Calculated properties

ReTa₃Se₈ (Imm2, no. 44), neutral vacant Se site (VSe) (site 3 of 4), 24-atom cell; r2SCAN+rVV10; average outward relaxation of the first-neighbor shell around the defect: 0.225 Å; displacement d_max of the most displaced host atom: 0.428 Å
D024 Pd₃Ti (P6₃/mmc, no. 194); DFT-r2SCAN; cell parameter a: 5.506 Å; unit cell dimension c: 8.991 Å; mass density: 10.33 g/cm³; mean nearest-neighbor separation: 2.751 Å; average distance from Ti to its 12 nearest neighbors: 2.753 Å [experiment: a = 5.48 Å (hexagonal)]
LiLa2FeO6 (R-3); PBEsol+SOC (remark: not the ground state); largest local spin magnetic moment μ_spin: 2.290 μB; largest magnitude of the atomic orbital moment μL: 0.001 μB
lithium niobite (LiNbO₂) (R3m, no. 160), (112̄0)-oriented surface, 7.2 Å film; HISS+SOC; computed minimum direct energy gap: 1.258 eV